Calculated properties

compound & system & theory & remark & result \\
\hline
gas-phase formation of SnHCl3 and GeH3Cl from SnCl4 and GeH4 via ligand exchange & - & transition-state theory with Eckart tunneling on r2SCAN-D4//ωB97X-D3(BJ) & not checked against measurements & base-10 logarithm of the limiting high-pressure rate constant k∞ in cm³ molecule⁻¹ s⁻¹ at 100 °C -31.2; base-10 logarithm of the limiting high-pressure rate constant k∞ in cm³ molecule⁻¹ s⁻¹ at 200 °C -27.3; base-10 logarithm of the limiting high-pressure rate constant k∞ in cm³ molecule⁻¹ s⁻¹ at 300 °C -24.7; base-10 logarithm of the limiting high-pressure rate constant k∞ in cm³ molecule⁻¹ s⁻¹ at 400 °C -22.8 \\
gas-phase protolysis Ta((CH3)3CN)(N(CH3)2)3 + CH3OH → Ta((CH3)3CN)(N(CH3)2)2(CH3O) + HN(CH3)2 & - & transition-state theory with Eckart tunneling on PW6B95-D3(BJ)//ωB97X-D3(BJ) & the same calculation in ωB97M-V missed its lab check on rates; overstated, as the saddle lies below the reactants & base-10 logarithm of the limiting high-pressure rate constant k∞ in cm³ molecule⁻¹ s⁻¹ at 100 °C -13.1; base-10 logarithm of the limiting high-pressure rate constant k∞ in cm³ molecule⁻¹ s⁻¹ at 200 °C -13.5; base-10 logarithm of the limiting high-pressure rate constant k∞ in cm³ molecule⁻¹ s⁻¹ at 300 °C -13.7; base-10 logarithm of the limiting high-pressure rate constant k∞ in cm³ molecule⁻¹ s⁻¹ at 400 °C -13.8 \\
gas-phase protolysis Ru(MeCp)2 + CH3OH → Ru(CH3O)(MeCp) + MeCpH & MeCpH: 1-methylcyclopentadiene & transition-state theory with Eckart tunneling on r2SCAN-D4//ωB97X-D3(BJ) & the same calculation in ωB97M-V missed its lab check on rates & base-10 logarithm of the limiting high-pressure rate constant k∞ in cm³ molecule⁻¹ s⁻¹ at 100 °C -40.0; base-10 logarithm of the limiting high-pressure rate constant k∞ in cm³ molecule⁻¹ s⁻¹ at 200 °C -33.1; base-10 logarithm of the limiting high-pressure rate constant k∞ in cm³ molecule⁻¹ s⁻¹ at 300 °C -29.0; base-10 logarithm of the limiting high-pressure rate constant k∞ in cm³ molecule⁻¹ s⁻¹ at 400 °C -26.5 \\
gas-phase reaction Ta(OH)3Cl2 + H2O → Ta(OH)4Cl + HCl & - & transition-state theory with Eckart tunneling on r2SCAN-D4//ωB97X-D3(BJ) & the same calculation in ωB97M-V missed its lab check on rates & base-10 logarithm of the limiting high-pressure rate constant k∞ in cm³ molecule⁻¹ s⁻¹ at 100 °C -13.3; base-10 logarithm of the limiting high-pressure rate constant k∞ in cm³ molecule⁻¹ s⁻¹ at 200 °C -13.3; base-10 logarithm of the limiting high-pressure rate constant k∞ in cm³ molecule⁻¹ s⁻¹ at 300 °C -13.3; base-10 logarithm of the limiting high-pressure rate constant k∞ in cm³ molecule⁻¹ s⁻¹ at 400 °C -13.2 \\
gas-phase formation of SiBr3Cl and BBrCl2 from SiBr4 and BCl3 via ligand exchange & - & transition-state theory with Eckart tunneling on CCSD(T)//ωB97X-D3(BJ) & not checked against measurements; its basis overbinds saddles with such heavy atoms, so the barrier is probably too low & base-10 logarithm of the limiting high-pressure rate constant k∞ in cm³ molecule⁻¹ s⁻¹ at 100 °C -35.3; base-10 logarithm of the limiting high-pressure rate constant k∞ in cm³ molecule⁻¹ s⁻¹ at 200 °C -30.9; base-10 logarithm of the limiting high-pressure rate constant k∞ in cm³ molecule⁻¹ s⁻¹ at 300 °C -28.0; base-10 logarithm of the limiting high-pressure rate constant k∞ in cm³ molecule⁻¹ s⁻¹ at 400 °C -25.9 \\
gas-phase ligand exchange Ta((CH3)3CN)(N(CH3)2)3 + BCl3 → Ta((CH3)3CN)(N(CH3)2)2Cl + BCl2N(CH3)2 & - & transition-state theory with Eckart tunneling on r2SCAN-D4//ωB97X-D3(BJ) & not checked against measurements; in ωB97M-V at 300 °C it's limited by collisions, so only an upper bound; overstated, as the saddle lies below the reactants & base-10 logarithm of the limiting high-pressure rate constant k∞ in cm³ molecule⁻¹ s⁻¹ at 100 °C -9.6; base-10 logarithm of the limiting high-pressure rate constant k∞ in cm³ molecule⁻¹ s⁻¹ at 200 °C -9.6; base-10 logarithm of the limiting high-pressure rate constant k∞ in cm³ molecule⁻¹ s⁻¹ at 300 °C -9.5; base-10 logarithm of the limiting high-pressure rate constant k∞ in cm³ molecule⁻¹ s⁻¹ at 400 °C -9.5 \\
vapor-phase conversion of SiH(CH3)2(N(CH3)2) to SiH2(CH3)(N(CH3)2) through ligand exchange with AlH3 (coproduct AlH2(CH3)) & - & transition-state theory with Eckart tunneling on ωB97M-V//ωB97X-D3(BJ) & not checked against measurements & base-10 logarithm of the limiting high-pressure rate constant k∞ in cm³ molecule⁻¹ s⁻¹ at 100 °C -23.0; base-10 logarithm of the limiting high-pressure rate constant k∞ in cm³ molecule⁻¹ s⁻¹ at 200 °C -21.2; base-10 logarithm of the limiting high-pressure rate constant k∞ in cm³ molecule⁻¹ s⁻¹ at 300 °C -20.1; base-10 logarithm of the limiting high-pressure rate constant k∞ in cm³ molecule⁻¹ s⁻¹ at 400 °C -19.2 \\
gas-phase reaction Nb(CH3O)Cl4 + CH3OH → Nb(CH3O)2Cl3 + HCl & - & transition-state theory with Eckart tunneling on ωB97M-V//ωB97X-D3(BJ) & this method missed its lab check on rates; overstated, as the saddle lies below the reactants & base-10 logarithm of the limiting high-pressure rate constant k∞ in cm³ molecule⁻¹ s⁻¹ at 100 °C -13.8; base-10 logarithm of the limiting high-pressure rate constant k∞ in cm³ molecule⁻¹ s⁻¹ at 200 °C -14.0; base-10 logarithm of the limiting high-pressure rate constant k∞ in cm³ molecule⁻¹ s⁻¹ at 300 °C -14.0; base-10 logarithm of the limiting high-pressure rate constant k∞ in cm³ molecule⁻¹ s⁻¹ at 400 °C -14.1 \\
gas-phase ligand exchange Rh(C2H4)2(acac) + Si2H6 → RhH(C2H4)2 + CH3C(O)CHC(CH3)OSiH2SiH3 & acac: acetylacetonate & transition-state theory with Eckart tunneling on r2SCAN-D4//ωB97X-D3(BJ) & not checked against measurements & base-10 logarithm of the limiting high-pressure rate constant k∞ in cm³ molecule⁻¹ s⁻¹ at 100 °C -26.2; base-10 logarithm of the limiting high-pressure rate constant k∞ in cm³ molecule⁻¹ s⁻¹ at 200 °C -23.8; base-10 logarithm of the limiting high-pressure rate constant k∞ in cm³ molecule⁻¹ s⁻¹ at 300 °C -22.2; base-10 logarithm of the limiting high-pressure rate constant k∞ in cm³ molecule⁻¹ s⁻¹ at 400 °C -21.1 \\
gas-phase reaction BBr3 + PH3 → BBr2PH2 + HBr & - & transition-state theory with Eckart tunneling on ωB97M-V//ωB97X-D3(BJ) & this method missed its lab check on rates & base-10 logarithm of the limiting high-pressure rate constant k∞ in cm³ molecule⁻¹ s⁻¹ at 100 °C -29.1; base-10 logarithm of the limiting high-pressure rate constant k∞ in cm³ molecule⁻¹ s⁻¹ at 200 °C -25.7; base-10 logarithm of the limiting high-pressure rate constant k∞ in cm³ molecule⁻¹ s⁻¹ at 300 °C -23.4; base-10 logarithm of the limiting high-pressure rate constant k∞ in cm³ molecule⁻¹ s⁻¹ at 400 °C -21.8 \\
gas-phase formation of ZrH3Cl and SiH3Cl from ZrH2Cl2 and SiH4 via ligand exchange & - & transition-state theory with Eckart tunneling on CCSD(T)//ωB97X-D3(BJ) & not checked against measurements; its basis overbinds saddles with such heavy atoms, so the barrier is probably too low & base-10 logarithm of the limiting high-pressure rate constant k∞ in cm³ molecule⁻¹ s⁻¹ at 100 °C -28.7; base-10 logarithm of the limiting high-pressure rate constant k∞ in cm³ molecule⁻¹ s⁻¹ at 200 °C -25.3; base-10 logarithm of the limiting high-pressure rate constant k∞ in cm³ molecule⁻¹ s⁻¹ at 300 °C -23.2; base-10 logarithm of the limiting high-pressure rate constant k∞ in cm³ molecule⁻¹ s⁻¹ at 400 °C -21.8 \\
gas-phase abstraction Ir(CH3NC(CH3)NCH3)(CO)2 + O → Ir(CH3NC(CH2)NCH3)(CO)2 + OH & Me-amd: N,N'-dimethylacetamidinate & transition-state theory with Eckart tunneling on PW6B95-D3(BJ)//ωB97X-D3(BJ) & not checked against measurements; overstated, as the saddle lies below the reactants & base-10 logarithm of the limiting high-pressure rate constant k∞ in cm³ molecule⁻¹ s⁻¹ at 100 °C -11.4; base-10 logarithm of the limiting high-pressure rate constant k∞ in cm³ molecule⁻¹ s⁻¹ at 200 °C -11.8; base-10 logarithm of the limiting high-pressure rate constant k∞ in cm³ molecule⁻¹ s⁻¹ at 300 °C -12.1; base-10 logarithm of the limiting high-pressure rate constant k∞ in cm³ molecule⁻¹ s⁻¹ at 400 °C -12.2 \\
gas-phase silylation Ni(Me-amd)2 + SiH4 → Ni(Me-amd)(SiH3) + HMe-amd & HMe-amd: N,N'-dimethylacetamidine, Me-amd: N,N'-dimethylacetamidinate & transition-state theory with Eckart tunneling on ωB97M-V//ωB97X-D3(BJ) & not checked against measurements; needs a change of spin, so may be far slower & log10 of the high-pressure rate constant k∞ (cm³ molecule⁻¹ s⁻¹) on the triplet potential energy surface at T = 100 °C -24.9; log10 of the high-pressure rate constant k∞ (cm³ molecule⁻¹ s⁻¹) on the triplet potential energy surface at T = 200 °C -22.1; log10 of the high-pressure rate constant k∞ (cm³ molecule⁻¹ s⁻¹) on the triplet potential energy surface at T = 300 °C -20.2; log10 of the high-pressure rate constant k∞ (cm³ molecule⁻¹ s⁻¹) on the triplet potential energy surface at T = 400 °C -18.9 \\
protolytic ligand substitution of RuCl4(g) with (CH3)3CNH2(g) that produces Ru((CH3)3CNH)Cl3(g) and releases HCl(g) & - & transition-state theory with Eckart tunneling on ωB97M-V//ωB97X-D3(BJ) & this method missed its lab check on rates; a ground state's spin is unsure & base-10 logarithm of the limiting high-pressure rate constant k∞ in cm³ molecule⁻¹ s⁻¹ at 100 °C -18.9; base-10 logarithm of the limiting high-pressure rate constant k∞ in cm³ molecule⁻¹ s⁻¹ at 200 °C -18.1; base-10 logarithm of the limiting high-pressure rate constant k∞ in cm³ molecule⁻¹ s⁻¹ at 300 °C -17.5; base-10 logarithm of the limiting high-pressure rate constant k∞ in cm³ molecule⁻¹ s⁻¹ at 400 °C -17.1 \\
Si(CH3)4 + CH3 → Si(CH2)(CH3)3 + CH4 (abstraction, gas phase) & - & transition-state theory with Eckart tunneling on PBE0-D3(BJ)//ωB97X-D3(BJ) & - & base-10 logarithm of the limiting high-pressure rate constant k∞ in cm³ molecule⁻¹ s⁻¹ at 100 °C -16.2; base-10 logarithm of the limiting high-pressure rate constant k∞ in cm³ molecule⁻¹ s⁻¹ at 200 °C -15.5; base-10 logarithm of the limiting high-pressure rate constant k∞ in cm³ molecule⁻¹ s⁻¹ at 300 °C -14.9; base-10 logarithm of the limiting high-pressure rate constant k∞ in cm³ molecule⁻¹ s⁻¹ at 400 °C -14.4 \\
the gas-phase silylation Sc(Me-amd)Cp2 + SiH4 → Sc(SiH3)Cp2 + HMe-amd & HMe-amd: N,N'-dimethylacetamidine, Me-amd: N,N'-dimethylacetamidinate & transition-state theory with Eckart tunneling on PW6B95-D3(BJ)//ωB97X-D3(BJ) & not checked against measurements & base-10 logarithm of the limiting high-pressure rate constant k∞ in cm³ molecule⁻¹ s⁻¹ at 100 °C -31.7; base-10 logarithm of the limiting high-pressure rate constant k∞ in cm³ molecule⁻¹ s⁻¹ at 200 °C -27.3; base-10 logarithm of the limiting high-pressure rate constant k∞ in cm³ molecule⁻¹ s⁻¹ at 300 °C -24.9; base-10 logarithm of the limiting high-pressure rate constant k∞ in cm³ molecule⁻¹ s⁻¹ at 400 °C -23.2 \\
silyl-transfer reaction ReF6 + Si2Cl6 → Re(SiCl3)F5 + SiCl3F in the gas phase & - & transition-state theory with Eckart tunneling on PW6B95-D3(BJ)//ωB97X-D3(BJ) & not checked against measurements; strong spin-orbit coupling is left out & base-10 logarithm of the limiting high-pressure rate constant k∞ in cm³ molecule⁻¹ s⁻¹ at 100 °C -45.4; base-10 logarithm of the limiting high-pressure rate constant k∞ in cm³ molecule⁻¹ s⁻¹ at 200 °C -39.1; base-10 logarithm of the limiting high-pressure rate constant k∞ in cm³ molecule⁻¹ s⁻¹ at 300 °C -34.9; base-10 logarithm of the limiting high-pressure rate constant k∞ in cm³ molecule⁻¹ s⁻¹ at 400 °C -32.0 \\
gas-phase reaction WBr5 + CH3CH2OH → W(CH3CH2O)Br4 + HBr & - & transition-state theory with Eckart tunneling on PW6B95-D3(BJ)//ωB97X-D3(BJ) & the same calculation in ωB97M-V missed its lab check on rates; strong spin-orbit coupling is left out & base-10 logarithm of the limiting high-pressure rate constant k∞ in cm³ molecule⁻¹ s⁻¹ at 100 °C -14.9; base-10 logarithm of the limiting high-pressure rate constant k∞ in cm³ molecule⁻¹ s⁻¹ at 200 °C -14.9; base-10 logarithm of the limiting high-pressure rate constant k∞ in cm³ molecule⁻¹ s⁻¹ at 300 °C -15.0; base-10 logarithm of the limiting high-pressure rate constant k∞ in cm³ molecule⁻¹ s⁻¹ at 400 °C -15.0 \\
the gas-phase protolysis NbCl5 + HBr → NbBrCl4 + HCl & - & transition-state theory with Eckart tunneling on ωB97M-V//ωB97X-D3(BJ) & this method missed its lab check on rates & base-10 logarithm of the limiting high-pressure rate constant k∞ in cm³ molecule⁻¹ s⁻¹ at 100 °C -16.7; base-10 logarithm of the limiting high-pressure rate constant k∞ in cm³ molecule⁻¹ s⁻¹ at 200 °C -15.9; base-10 logarithm of the limiting high-pressure rate constant k∞ in cm³ molecule⁻¹ s⁻¹ at 300 °C -15.4; base-10 logarithm of the limiting high-pressure rate constant k∞ in cm³ molecule⁻¹ s⁻¹ at 400 °C -14.9 \\
homogeneous gas reaction in which RhH(CO)3 oxidatively adds Cl2 to afford RhHCl2(CO)3 & - & transition-state theory with Eckart tunneling on r2SCAN-D4//ωB97X-D3(BJ) & the same calculation in ωB97M-V missed its lab check on rates; spin-contaminated; may be far slower at low pressure & base-10 logarithm of the limiting high-pressure rate constant k∞ in cm³ molecule⁻¹ s⁻¹ at 100 °C -17.7; base-10 logarithm of the limiting high-pressure rate constant k∞ in cm³ molecule⁻¹ s⁻¹ at 200 °C -17.0; base-10 logarithm of the limiting high-pressure rate constant k∞ in cm³ molecule⁻¹ s⁻¹ at 300 °C -16.4; base-10 logarithm of the limiting high-pressure rate constant k∞ in cm³ molecule⁻¹ s⁻¹ at 400 °C -16.0 \\
silyl-transfer reaction WO2Cl2 + Si2Cl6 → WO2(SiCl3)Cl + SiCl4 in the gas phase & - & transition-state theory with Eckart tunneling on PW6B95-D3(BJ)//ωB97X-D3(BJ) & not checked against measurements & base-10 logarithm of the limiting high-pressure rate constant k∞ in cm³ molecule⁻¹ s⁻¹ at 100 °C -45.7; base-10 logarithm of the limiting high-pressure rate constant k∞ in cm³ molecule⁻¹ s⁻¹ at 200 °C -39.4; base-10 logarithm of the limiting high-pressure rate constant k∞ in cm³ molecule⁻¹ s⁻¹ at 300 °C -35.3; base-10 logarithm of the limiting high-pressure rate constant k∞ in cm³ molecule⁻¹ s⁻¹ at 400 °C -32.3 \\
gas-phase reaction BCl(OH)2 + H2O → B(OH)3 + HCl & - & transition-state theory with Eckart tunneling on r2SCAN-D4//ωB97X-D3(BJ) & the same calculation in ωB97M-V missed its lab check on rates & base-10 logarithm of the limiting high-pressure rate constant k∞ in cm³ molecule⁻¹ s⁻¹ at 100 °C -18.8; base-10 logarithm of the limiting high-pressure rate constant k∞ in cm³ molecule⁻¹ s⁻¹ at 200 °C -17.6; base-10 logarithm of the limiting high-pressure rate constant k∞ in cm³ molecule⁻¹ s⁻¹ at 300 °C -16.8; base-10 logarithm of the limiting high-pressure rate constant k∞ in cm³ molecule⁻¹ s⁻¹ at 400 °C -16.2 \\
gas-phase reaction In(CH3)2I + HI → In(CH3)I2 + CH4 & - & transition-state theory with Eckart tunneling on CCSD(T)//ωB97X-D3(BJ) & the same calculation in ωB97M-V missed its lab check on rates; its basis overbinds saddles with such heavy atoms, so the barrier is probably too low & base-10 logarithm of the limiting high-pressure rate constant k∞ in cm³ molecule⁻¹ s⁻¹ at 100 °C -17.5; base-10 logarithm of the limiting high-pressure rate constant k∞ in cm³ molecule⁻¹ s⁻¹ at 200 °C -16.6; base-10 logarithm of the limiting high-pressure rate constant k∞ in cm³ molecule⁻¹ s⁻¹ at 300 °C -16.0; base-10 logarithm of the limiting high-pressure rate constant k∞ in cm³ molecule⁻¹ s⁻¹ at 400 °C -15.6 \\
the gas-phase protolysis Ga(CH3)3 + CH3CH(CH3)OH → Ga(CH3CH(CH3)O)(CH3)2 + CH4 & - & transition-state theory with Eckart tunneling on CCSD(T)//ωB97X-D3(BJ) & the same calculation in ωB97M-V missed its lab check on rates; its basis overbinds saddles with such heavy atoms, so the barrier is probably too low & base-10 logarithm of the limiting high-pressure rate constant k∞ in cm³ molecule⁻¹ s⁻¹ at 100 °C -19.1; base-10 logarithm of the limiting high-pressure rate constant k∞ in cm³ molecule⁻¹ s⁻¹ at 200 °C -18.4; base-10 logarithm of the limiting high-pressure rate constant k∞ in cm³ molecule⁻¹ s⁻¹ at 300 °C -17.8; base-10 logarithm of the limiting high-pressure rate constant k∞ in cm³ molecule⁻¹ s⁻¹ at 400 °C -17.4 \\
the gas-phase oxygen transfer Ir(hfac)(CO)2 + N2O → IrO(hfac)(CO)2 + N2 & hfac: hexafluoroacetylacetonate & transition-state theory with Eckart tunneling on PW6B95-D3(BJ)//ωB97X-D3(BJ) & the same calculation in ωB97M-V missed its lab check on rates; a far lower saddle may exist & base-10 logarithm of the limiting high-pressure rate constant k∞ in cm³ molecule⁻¹ s⁻¹ at 100 °C -39.5; base-10 logarithm of the limiting high-pressure rate constant k∞ in cm³ molecule⁻¹ s⁻¹ at 200 °C -34.0; base-10 logarithm of the limiting high-pressure rate constant k∞ in cm³ molecule⁻¹ s⁻¹ at 300 °C -30.4; base-10 logarithm of the limiting high-pressure rate constant k∞ in cm³ molecule⁻¹ s⁻¹ at 400 °C -27.8 \\
gas-phase protolysis Sc(Me-amd)Cp2 + HCl → Sc(Me-amd)CpCl + CpH & Me-amd: N,N'-dimethylacetamidinate & transition-state theory with Eckart tunneling on ωB97M-V//ωB97X-D3(BJ) & this method missed its lab check on rates; a lower saddle may exist & base-10 logarithm of the limiting high-pressure rate constant k∞ in cm³ molecule⁻¹ s⁻¹ at 100 °C -19.9; base-10 logarithm of the limiting high-pressure rate constant k∞ in cm³ molecule⁻¹ s⁻¹ at 200 °C -18.7; base-10 logarithm of the limiting high-pressure rate constant k∞ in cm³ molecule⁻¹ s⁻¹ at 300 °C -17.8; base-10 logarithm of the limiting high-pressure rate constant k∞ in cm³ molecule⁻¹ s⁻¹ at 400 °C -17.2 \\
the gas-phase protolysis Ni(CH2CHCH2)Cp + HN(CH3)2 → Ni(N(CH3)2)Cp + CH3CHCH2 & - & transition-state theory with Eckart tunneling on PBE0-D3(BJ)//ωB97X-D3(BJ) & the same calculation in ωB97M-V missed its lab check on rates; needs a change of spin, so may be far slower & log10 of the high-pressure rate constant k∞ (cm³ molecule⁻¹ s⁻¹) on the triplet potential energy surface at T = 100 °C -23.0; log10 of the high-pressure rate constant k∞ (cm³ molecule⁻¹ s⁻¹) on the triplet potential energy surface at T = 200 °C -21.1; log10 of the high-pressure rate constant k∞ (cm³ molecule⁻¹ s⁻¹) on the triplet potential energy surface at T = 300 °C -19.7; log10 of the high-pressure rate constant k∞ (cm³ molecule⁻¹ s⁻¹) on the triplet potential energy surface at T = 400 °C -18.8 \\
gas-phase reaction AlH2(CH3) + H2 → AlH3 + CH4 & - & transition-state theory with Eckart tunneling on CCSD(T)//ωB97X-D3(BJ) & the same calculation in ωB97M-V missed its lab check on rates & base-10 logarithm of the limiting high-pressure rate constant k∞ in cm³ molecule⁻¹ s⁻¹ at 100 °C -28.2; base-10 logarithm of the limiting high-pressure rate constant k∞ in cm³ molecule⁻¹ s⁻¹ at 200 °C -25.0; base-10 logarithm of the limiting high-pressure rate constant k∞ in cm³ molecule⁻¹ s⁻¹ at 300 °C -22.8; base-10 logarithm of the limiting high-pressure rate constant k∞ in cm³ molecule⁻¹ s⁻¹ at 400 °C -21.2 \\
gas-phase formation of TaClI4 and BCl2I from TaI5 and BCl3 via ligand exchange & - & transition-state theory with Eckart tunneling on PBE0-D3(BJ)//ωB97X-D3(BJ) & not checked against measurements & base-10 logarithm of the limiting high-pressure rate constant k∞ in cm³ molecule⁻¹ s⁻¹ at 100 °C -16.8; base-10 logarithm of the limiting high-pressure rate constant k∞ in cm³ molecule⁻¹ s⁻¹ at 200 °C -16.4; base-10 logarithm of the limiting high-pressure rate constant k∞ in cm³ molecule⁻¹ s⁻¹ at 300 °C -16.1; base-10 logarithm of the limiting high-pressure rate constant k∞ in cm³ molecule⁻¹ s⁻¹ at 400 °C -15.9 \\
the gas-phase protolysis Ru(CH3)Cp(CO)2 + HCOOH → Ru(HCOO)(CH3)(CO)2 + CpH & - & transition-state theory with Eckart tunneling on ωB97M-V//ωB97X-D3(BJ) (ωB97X-V for some structures) & this method missed its lab check on rates; part of the path wasn't followed, so the barrier may be higher & base-10 logarithm of the limiting high-pressure rate constant k∞ in cm³ molecule⁻¹ s⁻¹ at 100 °C -35.7; base-10 logarithm of the limiting high-pressure rate constant k∞ in cm³ molecule⁻¹ s⁻¹ at 200 °C -31.3; base-10 logarithm of the limiting high-pressure rate constant k∞ in cm³ molecule⁻¹ s⁻¹ at 300 °C -28.4; base-10 logarithm of the limiting high-pressure rate constant k∞ in cm³ molecule⁻¹ s⁻¹ at 400 °C -26.3 \\
AlH(CH3)2(g) + CH3C(O)OH(g) → AlH(CH3C(O)O)(CH3)(g) + CH4(g) & - & transition-state theory with Eckart tunneling on r2SCAN-D4//ωB97X-D3(BJ) & the same calculation in ωB97M-V missed its lab check on rates; in ωB97M-V at 300 °C it's limited by collisions, so only an upper bound; overstated, as the saddle lies below the reactants & base-10 logarithm of the limiting high-pressure rate constant k∞ in cm³ molecule⁻¹ s⁻¹ at 100 °C -9.4; base-10 logarithm of the limiting high-pressure rate constant k∞ in cm³ molecule⁻¹ s⁻¹ at 200 °C -9.3; base-10 logarithm of the limiting high-pressure rate constant k∞ in cm³ molecule⁻¹ s⁻¹ at 300 °C -9.3; base-10 logarithm of the limiting high-pressure rate constant k∞ in cm³ molecule⁻¹ s⁻¹ at 400 °C -9.3 \\
gas-phase protolysis SiH(N(CH3)2)3 + HCOOH → SiH(N(CH3)2)2(OCHO) + HN(CH3)2 & - & transition-state theory with Eckart tunneling on PW6B95-D3(BJ)//ωB97X-D3(BJ) & the same calculation in ωB97M-V missed its lab check on rates; overstated, as the saddle lies below the reactants & base-10 logarithm of the limiting high-pressure rate constant k∞ in cm³ molecule⁻¹ s⁻¹ at 100 °C -12.9; base-10 logarithm of the limiting high-pressure rate constant k∞ in cm³ molecule⁻¹ s⁻¹ at 200 °C -13.4; base-10 logarithm of the limiting high-pressure rate constant k∞ in cm³ molecule⁻¹ s⁻¹ at 300 °C -13.7; base-10 logarithm of the limiting high-pressure rate constant k∞ in cm³ molecule⁻¹ s⁻¹ at 400 °C -13.9 \\